r²SCAN on HSE06 geometries run on monoclinic HfO2 (P21/c), Al on Hf's site next to N on O's site, charge +3, spin 1/2, on the O site with 3 Hf at a mean 2.08 Å, about C1 symmetry, nucleus: O with 1 N at 1.35 Å and 2 Hf at 2.16 to 2.29 Å, 1.35 Å from the atom with the most spin (remark: in a test radical the isotropic part was over 25% off the all-electron value) finished: isotropic ¹⁷O hyperfine coupling a = -18.7 MHz, axial ¹⁷O hyperfine coupling b (A∥ = a + 2b) = -21.0 MHz
PBEsol on HSE06 geometries run on alpha-quartz silicon(IV) oxide, silicon interstitial, charge +3, spin 1/2, about C1 symmetry, nucleus: O with 2 Si at 1.60 to 1.64 Å, 3.02 Å from the atom with the most spin (remark: this charge is never the stable one) finished: isotropic ¹⁷O hyperfine coupling a = -27.3 MHz, axial ¹⁷O hyperfine coupling b (A∥ = a + 2b) = -4.32 MHz, quadrupole coupling eQVzz/h of ¹⁷O = -4.75 MHz, net spin on the atom (in its Voronoi cell) = 0.040 electrons
hybrid DFT (HSE06) run on alpha-aluminum(III) oxide, tungsten interstitial, charge +1, spin 1/2, about Ci symmetry, nucleus: O with 4 Al at 1.87 to 2.20 Å and 1 W at 2.13 Å, 2.13 Å from the atom with the most spin, mean of 2 alike finished: isotropic ¹⁷O hyperfine coupling a = 1.89 MHz, axial ¹⁷O hyperfine coupling b (A∥ = a + 2b) = -4.23 MHz, quadrupole coupling eQVzz/h of ¹⁷O = 1.83 MHz, field-gradient asymmetry η = 0.85, net spin on the atom (in its Voronoi cell) = 0.039 electrons, net p spin on the atom (in its PAW sphere) = 0.009 electrons